First-principles data

Compound	Symmetry	Case	Method	Four-phonon scattering fraction for heat-carrying phonons at 300 K (BTE, r2SCAN+U, one element's mass changed) [%]	Mean free path Λ_50 at which the normalised cumulative κ_lat reaches 0.5 (r²SCAN+U BTE, one element's mass modified, T = 300 K) [nm]	Lattice thermal conductivity along the a axis at 300 K from the Boltzmann transport equation using r²SCAN+U, with the mass of one element altered [W/mK]	b-axis lattice thermal conductivity κ_l at T = 300 K from Boltzmann transport theory in r2SCAN+U, with one element assigned a different mass [W/mK]	Phonon thermal conductivity in the c direction at 300 K from the BTE with r2SCAN+U force constants and an artificial mass for one element [W/mK]
calcium thorium vanadium oxide (CaThV2O8)	I-4	temperature: 300, mass of: Ca, mass: 232.0	Boltzmann equation in r2SCAN+U, with Ca's mass set to 232	4.1	48.3	2.61	2.61	2.11